Computed values

reaction Ir(C2H4)2(acac)* → Ir(C2H4)2* + acac* on Ir(111) precovered with 5.0 C2H5 per nm², 1.61 nm² cell, acac: acetylacetonate
functional: RPBE//rev-vdW-DF2
remark: the barrier may be too high, as the path starts above the reactants' lowest state; DFT didn't follow the whole path; it binds differently on the clean surface
ΔETS relative to the clean surface (gas-phase reference for both): 5.03 eV

reaction Ru(dmpd)2* → Ru(CH₃C(CH)CHC(CH₂)CH₃)(dmpd)* + H* on Ru(101̄5) precovered with 5.9 CO per nm², 1.69 nm² cell, dmpd: 2,4-dimethylpentadienyl
functional: RPBE//rev-vdW-DF2
remark: it binds differently on the clean surface
ΔETS relative to the clean surface (gas-phase reference for both): 2.65 eV

reaction Rh(CH2CHCHCH2)(Cp)* → Rh(Cp)* + CH2CHCHCH2* on Rh(111) precovered with 5.7 NH per nm², periodic surface cell of 1.57 square nanometres
functional: RPBE//rev-vdW-DF2
remark: the barrier may be too high, as the path starts above the reactants' lowest state; the saddle has no imaginary mode on a rigid slab; DFT didn't follow the whole path; the clean surface's value is doubtful
ΔETS relative to the clean surface (gas-phase reference for both): 2.47 eV

the reaction CH3CH2OH* → CH3CH2O* + H* on Mo(110) precovered with 2.3 (EtCp) per nm², 1.75 nm² cell
functional: RPBE//rev-vdW-DF2
remark: it binds differently on the clean surface; the clean surface's cell may differ in width
ΔETS relative to the clean surface (gas-phase reference for both): 0.74 eV